Simulation summary

BeGeO3 [Aem2, No. 39]
functional: r2SCAN meta-GGA
formation enthalpy: -2.24 eV per atom

lithium titanyl arsenate [Cmme, No. 67]
functional: HSE06+D3
formation enthalpy: -2.21 eV per atom

pyrite-type NiS2 [Pa-3]
functional: r2SCAN meta-GGA
formation enthalpy: -0.43 eV per atom
lab value: formation enthalpy -131.4 kJ/mol (298 K)

GaEr2Si [Pmc2_1, No. 26]
functional: r2SCAN+rVV10
formation enthalpy: -0.86 eV per atom

AlScBe6Ag2O10 [P-3m1, No. 164]
functional: r2SCAN meta-GGA
formation enthalpy: -2.62 eV per atom

Ga2InNi3 [P-3m1, No. 164]
functional: r2SCAN meta-GGA
formation enthalpy: -0.26 eV per atom

AlGa2InSb4 [P-42m, No. 111]
functional: r2SCAN+rVV10
formation enthalpy: -0.20 eV per atom

Y4BiTe3 [Pm-3m]
functional: GGA-PBEsol
formation enthalpy: -1.29 eV per atom

Ga7N6 [P3m1, No. 156]
functional: r2SCAN meta-GGA
formation enthalpy: -0.54 eV per atom

Zr2ScC3 [C2/m, No. 12]
functional: r2SCAN meta-GGA
formation enthalpy: -0.68 eV per atom

Li6La4Se7 [R-3m]
functional: r2SCAN+rVV10
formation enthalpy: -1.81 eV per atom

Hf3ScB8 [P6/mmm, No. 191]
functional: r2SCAN meta-GGA
formation enthalpy: -1.06 eV per atom

TlIn8Pb2 [I4/mmm]
functional: r2SCAN meta-GGA
formation enthalpy: 0.01 eV per atom

MgZnIn4Ge2N8 [P-4]
functional: r2SCANh
formation enthalpy: -0.28 eV per atom

Hf3O2S4 [Pnnm, No. 58]
functional: r2SCAN+rVV10
formation enthalpy: -2.41 eV per atom

YSiTe3 [R-3]
functional: r2SCAN+rVV10
formation enthalpy: -0.91 eV per atom

GaSi4C4N [R3m, No. 160]
functional: r2SCAN meta-GGA
formation enthalpy: -0.37 eV per atom

ordered TlSe0.5S0.5 [P4/mbm, No. 127]
functional: r2SCAN+rVV10
formation enthalpy: -0.35 eV per atom

In2SbN [Pna2_1, No. 33]
functional: r2SCAN meta-GGA
formation enthalpy: -0.02 eV per atom

SbAs3O6 [P4332]
functional: HSE06 hybrid DFT
formation enthalpy: -1.23 eV per atom

Hf2TeSe2S [P2/m, No. 10]
functional: r2SCAN meta-GGA
formation enthalpy: -1.48 eV per atom

Si2OS3 [P-31m, No. 162]
functional: r2SCAN+rVV10
formation enthalpy: -1.28 eV per atom

Naples yellow [P3_121, No. 152]
functional: r2SCAN meta-GGA
formation enthalpy: -1.50 eV per atom

V3Cr2AlO12 [C2/m, No. 12]
functional: r2SCAN+U
formation enthalpy: -2.48 eV per atom

NaCl-type lutetium mononitride
functional: HSE06 hybrid DFT
formation enthalpy: -1.87 eV per atom
lab value: formation enthalpy -72.2 kcal/mol (NaCl type)

ordered Hf0.75Zr0.25B [Pm, No. 6]
functional: r2SCAN meta-GGA
formation enthalpy: -0.79 eV per atom

VMnAgO5 [Pbam, No. 55]
functional: r2SCAN+U
formation enthalpy: -1.71 eV per atom

L10 NiPt [P4/mmm]
functional: r2SCAN meta-GGA
formation enthalpy: -0.13 eV per atom
lab value: Pt0.5Ni0.5 (alloy, Fm-3m): formation enthalpy -9.264 kJ/mol (298 K, solid solution, from solid Pt and Ni)

AgCu7 [Pmmm, No. 47]
functional: r2SCAN meta-GGA
formation enthalpy: 0.05 eV per atom

Ta2SrN4 [Pnma, No. 62]
functional: HSE06 hybrid DFT
formation enthalpy: -1.17 eV per atom

Cu6La12O25 [C2, No. 5]
functional: r2SCAN+U
formation enthalpy: -2.85 eV per atom

BeRu4TiSi2 [I4_1/amd, No. 141]
functional: r2SCAN meta-GGA
formation enthalpy: -0.76 eV per atom